{"compound": "HCl adsorbed on bare GaAs(110)", "system": "coverage 0.74 per nm², reacted: split into Cl (on Ga) and H (on As), 1 Cl-H bond opened", "method": "rev-vdW-DF2//r2SCAN+rVV10", "remark": "the same calculation in r2SCAN+rVV10 missed its lab check; other products may be lower", "reactive adsorption energy relative to the gas-phase molecule (negative = exothermic) [eV]": -0.93}
{"compound": "the aqueous equilibrium [Co(SO4)(H2O)5] + SO4²⁻ ⇌ [Co(SO4)2(H2O)4]²⁻ + H2O", "system": "ligand, in any protonation state: sulfate", "method": "r2SCAN-D4/SMD//B3LYP-D4 with no outer waters", "remark": "the same calculation in ωB97M-V/SMD missed its lab check; the method's mean absolute error on like measurements is 8.8 log units", "log10 of the association constant at 25 °C": 8.4}
{"compound": "hydrolytic cleavage of the gallium–arsenic bond of the GaAs model compound Ga(OH)2(H2O)-AsH2 by H3O⁺ in aqueous acid", "system": "no further explicit waters, etchant at 1 mol/L, hydrolysis", "method": "LC-ωPBE-D3(BJ)/SMD//B3LYP-D4", "remark": "this method missed its lab check; the change with temperature is unreliable; the metal has fewer neighbors than in many solids, so may react far more easily than its film; the metal may hold too few waters; with so few waters the separated reactants lie too high, so the etchant seems too reactive; ωB97M-V's barriers on metals are below measured ones", "log10 of the Eyring rate constant per bond (s⁻¹) at 80 °C and 1 M etchant": 3.6, "log10 of the Eyring rate constant per bond (s⁻¹) at 160 °C and 1 M etchant": 5.5}
{"compound": "Ag5 cluster adsorbed on clean GaN(10-10)", "system": "lowest form found, unreacted with the surface", "method": "r2SCAN+rVV10", "remark": "this method missed its lab check", "cluster binding energy per atom vs. separated adatoms on the surface (positive = bound) [eV]": 0.72, "energy cost of splitting off one atom as an isolated adatom [eV]": 1.01, "formation energy per atom relative to the bulk metal [eV]": 0.75, "mean adsorption energy per atom relative to free atoms (positive = exothermic) [eV]": 2.42, "E_3 + E_2 − E_N (adsorbed clusters, N the total number of atoms) [eV]": 0.84}
{"compound": "substitutional Ge at the Ru site 2.2 Å below the Ru/Si-terminated (110) surface of CsCl-type RuSi", "method": "rev-vdW-DF2", "remark": "this method missed its lab check on pure metals; metastable, as a structure with a displaced host atom lies lower", "Ge_Ru defect formation energy with chemical potentials from solid Ge and solid Ru [eV]": 3.09, "segregation energy relative to the equivalent site 4.2 Å below the surface (negative if this site is favored) [eV]": -0.92}
{"compound": "the gas-phase dissociative electron attachment e⁻ + EtCOOH → C2H5⁻ + HOCO", "system": "parent molecule: propionic acid", "method": "ωB97M-V//ωB97X-D3(BJ)", "remark": "not checked against measurements", "0 K thermochemical threshold energy [eV]": 4.29}
{"compound": "interstitial O in a stack of amorphous Al2O3 between TaN(001) electrodes with 4.8 more O per nm²", "system": "8.8 Å from the electrode's outer plane at interface 2, in the amorphous Al2O3, 8.0×10¹³ per cm²", "method": "r2SCAN", "remark": "one site in one model", "defect charge state q at the Fermi level of the electrode [e]": -2, "electron transfer to the electrode from the defect (QTAIM/Bader), number of electrons": -0.76, "atoms-in-molecules (AIM) net charge on the oxygen atom [e]": -1.74, "shortest bond distance from the O atom, to a neighboring Al [angstrom]": 1.82}
{"compound": "the gas-phase dissociative electron attachment e⁻ + Cu(OH) → Cu⁻ + OH", "method": "r2SCAN-D4//ωB97X-D3(BJ)", "remark": "not checked against measurements", "0 K thermochemical threshold energy [eV]": 1.91}
{"compound": "α-Al2O3", "system": "In_{Al}, neutral, 1e20 defects/cm³, averaged over directions", "method": "HSE06 (partly with r2SCAN force constants) + T-matrix and Boltzmann transport", "remark": "the same calculation in r2SCAN missed its lab check", "κ_lat at 300 K with the defects modeled as pure mass disorder [W/mK]": 29.0, "κ_lat at 300 K with the defect modeled as a pure force-constant perturbation [W/mK]": 34.2}
{"compound": "Co-site S at the commensurate CoAl(110)/3C-SiC(111) heterointerface, Si-terminated on the SiC side", "system": "substituting on the most compressed Co site, one solute atom per 0.90 nm², matched at 8:11 surface cells, rotated by 12.4°, SiC strained by 3.1% and -3.3%", "method": "r2SCAN", "remark": "not checked against measurements; an idealized interface, with no sites tried inside the SiC; the host has moments that may be an artifact; the interface was relaxed in a higher electronic state", "segregation energy relative to a substitutional site in bulk CoAl (negative = favorable segregation) [eV]": -0.78}
{"compound": "gaseous Cu(OH)(Me-amd)", "system": "name: (N,N'-dimethylacetamidinato)(hydroxo)copper", "method": "binary-encounter-Bethe (BEB) theory on Hartree-Fock orbitals with an ωB97M-V threshold", "remark": "not checked against measurements; Hartree-Fock's electronic state may differ from DFT's", "peak value of the total electron ionisation cross-section Q_ion [Å²]": 17.7, "position of the maximum in the electron ionisation cross-section [eV]": 86}
{"compound": "gas-phase reaction SiCl3(OiPr) → SiHCl3 + Me2CO", "method": "transition-state theory on ωB97M-V//PBE0-D3(BJ)", "remark": "not checked against measurements", "decadic logarithm of k∞ in s⁻¹ at a temperature of 200 °C": -19.0, "decadic logarithm of k∞ in s⁻¹ at a temperature of 300 °C": -13.4, "decadic logarithm of k∞ in s⁻¹ at a temperature of 400 °C": -9.4}
{"compound": "zinc-blende ZnSe", "space_group": "F-43m", "system": "Ge on Se's site", "method": "DD-RSH-CAM", "remark": "a further charge may be stable", "maximum stable charge state [e]": 2, "minimum stable charge q_min [e]": -2}
{"compound": "GeSi3", "space_group": "P-4m2", "system": "I on Ge's site, an ordered alloy, with the pure elements as reservoirs", "method": "rev-vdW-DF2 with HSE06 band edges", "remark": "not checked against measurements", "E_form (E_F at midgap) [eV]": 3.28, "favoured charge state with the Fermi energy at the middle of the band gap [e]": 1}
{"compound": "LiF(100)", "system": "reaction Li* + F* + SiCl4(g) → Li vacancy + LiCl(g) + SiFCl3(g) at a top Li atom (originally bonded to 5 F), 1.18 nm² cell", "method": "rev-vdW-DF2//r2SCAN+rVV10", "remark": "r2SCAN+rVV10 missed its lab check on which materials etch", "overall reaction energy, normalized per atom removed [eV]": 3.03}
{"compound": "gas-phase reaction BiI3 + NH3 → BiI2(NH2) + HI", "method": "r2SCAN-D4//PBE0-D3(BJ)", "remark": "not checked against measurements", "ΔrH(298 K) [kJ mol⁻¹]": 118.1}
{"compound": "amorphous InGaZnO4", "system": "In atom (neighbours O at 2.05, 2.06, 2.16 and 2.25 Å; nearest metal In at 3.15 Å; 2.19 Å from the defect) at an O vacancy (charge +1; the missing O was bonded to 2 In and 1 Zn; nearest metals In at 1.9 Å, In at 2.2 Å, Zn at 2.5 Å, Ga at 3.4 Å and Ga at 3.6 Å)", "method": "LAK on r2SCAN geometries", "remark": "a learned potential made the glass; this form is never the stable one in HSE06", "s contribution to the local spin moment in the PAW sphere [electrons]": 0.033, "on-site p spin magnetisation within the PAW radius [electrons]": 0.037, "spin-up minus spin-down d occupation in the atom's PAW sphere [electrons]": 0.006}
{"compound": "NH2/NH-terminated β-Si3N4(0001) (6.0 NH2 nm⁻², 6.0 NH nm⁻²)", "system": "band of the symmetric N-H stretch of weakly hydrogen-bonded NH2 bonded to Si (2 modes per cell) at the reacting site before the step N-H* + SiMe3Cl → N-SiMe3* + HCl, 1.5 nm² cell", "method": "PBEsol", "remark": "not checked against measurements; rough, from few k-points", "in-plane IR intensity per cell (x + y) [km/mol]": 510}
{"compound": "tetragonal (P42/nmc) HfO2 doped with Si on 6.25% of the cation sites, plus uncompensated vacancies on 3.12% of the O sites", "system": "stress-free, one quasi-random Hf30Si2O62 cell", "method": "r2SCAN+rVV10", "remark": "this method missed its lab check", "total energy relative to the ferroelectric orthorhombic phase (Pca21) [meV per formula unit]": 6.0}
{"compound": "amorphous Ga2O3", "system": "O atom (neighbours Ga at 1.81 Å (which has 4 O), Ga at 1.81 Å (4 O); 2.89 Å from the defect) at an O vacancy (charge 0; the missing O was bonded to 3 Ga; nearest metals Ga at 1.4 Å, Ga at 1.5 Å, Ga at 2.3 Å, Ga at 3.2 Å and Ga at 3.6 Å)", "method": "HSE06 on r2SCAN geometries", "remark": "such values missed their lab check; a learned potential made the glass", "¹⁷O QCC (C_Q) [MHz]": 5.43, "asymmetry parameter of the nuclear quadrupole interaction": 0.73}
{"compound": "ScRuGe", "space_group": "P-62m, No. 189", "system": "r2SCAN structure", "method": "LAK", "average carrier speed at the Fermi level [×10⁵ m/s]": 4.77}
{"compound": "diamond-cubic Ge", "space_group": "Fd-3m, No. 227", "system": "O_{Ge}, at the measured lattice, charge -2, Cs symmetry", "method": "RPBE", "mean bond length d_O–Ge from the defect O to its 2 nearest Ge atoms (64-atom host supercell, 1×1×1 k-mesh) [angstrom]": 1.876}
{"compound": "wurtzite AlN with Ca on 6.25% of the cation sites and compensating vacancies on 2.08% of the N sites", "system": "stress-free, one quasi-random Al45Ca3N47 cell", "method": "PBEsol", "remark": "not checked against measurements", "cell parameter a [angstrom]": 3.156, "c-axis length [angstrom]": 5.002}
{"compound": "gas-phase ion-pair formation e⁻ + SnCl3(StBu) → SnCl2(StBu)⁺ + Cl⁻ + e⁻", "method": "ωB97M-V//ωB97X-D3(BJ)", "remark": "not checked against measurements", "0 K thermochemical threshold energy [eV]": 7.62}